{"formula": "monoclinic La4RhIr2", "sg": "C2/m", "xc": "r2SCAN", "nearest neighbours (La–Ir) [Å]": 2.81, "nearest neighbours (La–Rh) [Å]": 2.95}
{"formula": "tetragonal Hf2Pd2GaBi", "sg": "I-42d", "xc": "r2SCAN", "nearest neighbours (Hf–Pd) [Å]": 2.63, "nearest neighbours (Pd–Ga) [Å]": 2.68, "nearest neighbours (Pd–Bi) [Å]": 2.77}
{"formula": "triclinic C32H30S2", "sg": "P-1", "xc": "r2SCAN+rVV10", "nearest neighbours (C–H) [Å]": 1.08, "nearest neighbours (C–C) [Å]": 1.36, "nearest neighbours (C–S) [Å]": 1.76}
{"formula": "monoclinic CsV2P5O16", "sg": "Pc", "xc": "r2SCAN+U", "nearest neighbours (P–O) [Å]": 1.48, "nearest neighbours (V–O) [Å]": 1.92, "nearest neighbours (Cs–O) [Å]": 3.13}
{"formula": "tetragonal MnNi15As4", "sg": "P4/mmm", "xc": "r2SCAN", "nearest neighbours (Ni–As) [Å]": 2.48, "nearest neighbours (Ni–Ni) [Å]": 2.50, "nearest neighbours (Mn–Ni) [Å]": 2.52}
{"formula": "rhombohedral PdTi3S6", "sg": "R-3", "xc": "r2SCAN", "nearest neighbours (Ti–S) [Å]": 2.40, "nearest neighbours (Pd–S) [Å]": 2.51}
{"formula": "rhombohedral Ba3La3YSe8", "sg": "R-3m", "xc": "r2SCAN+rVV10", "nearest neighbours (Y–Se) [Å]": 2.91, "nearest neighbours (La–Se) [Å]": 3.03, "nearest neighbours (Ba–Se) [Å]": 3.23}
{"formula": "tetragonal V3Cr4Mn", "sg": "P4/mmm", "xc": "r2SCAN", "nearest neighbours (V–Cr) [Å]": 2.54, "nearest neighbours (Cr–Mn) [Å]": 2.57}
{"formula": "C5H5NO3S", "sg": "P21/c", "xc": "r2SCAN+rVV10", "nearest neighbours (H–N) [Å]": 1.04, "nearest neighbours (C–H) [Å]": 1.08, "nearest neighbours (C–C) [Å]": 1.37, "nearest neighbours (O–S) [Å]": 1.45}
{"formula": "triclinic C6H9BrN4O", "sg": "P-1", "xc": "r2SCAN+rVV10", "nearest neighbours (H–O) [Å]": 0.98, "nearest neighbours (H–N) [Å]": 1.03, "nearest neighbours (C–H) [Å]": 1.08, "nearest neighbours (C–N) [Å]": 1.33, "nearest neighbours (C–C) [Å]": 1.39, "nearest neighbours (H–Br) [Å]": 2.28}
{"formula": "orthorhombic Na3AgGe", "sg": "Cmcm", "xc": "r2SCAN", "nearest neighbours (Ag–Ge) [Å]": 2.57, "nearest neighbours (Na–Na) [Å]": 3.00, "nearest neighbours (Na–Ge) [Å]": 3.10}
{"formula": "MnPt4Cu", "sg": "P21/m", "xc": "r2SCAN", "nearest neighbours (Mn–Pt) [Å]": 2.66, "nearest neighbours (Pt–Cu) [Å]": 2.66, "nearest neighbours (Pt–Pt) [Å]": 2.73}